Task: estimate the DFT (r2SCAN) result for the bcc Mo(110) / 3.6 Cl atoms per nm² / bcc Mo(110) junction (listed from the bottom up, close-packed rows parallel) (remark: an idealized interface).
Answer: ⟨q_Bader⟩ of interlayer Cl -0.78 e and min. Cl-Mo interatomic distance, d_min 2.41 Å

Task: estimate the DFT (r2SCAN) result for the C11b MoSi2(110)/Cl/C11b MoSi2(110) junction with 7.1 Cl atoms/nm² (bottom layer named first, in-plane close-packed directions parallel) (remark: an idealized interface).
Answer: ⟨q_Bader⟩ of interlayer Cl -0.68 e, min. Cl-Si interatomic distance, d_min 2.33 Å and min. Cl-Mo interatomic distance, d_min 2.53 Å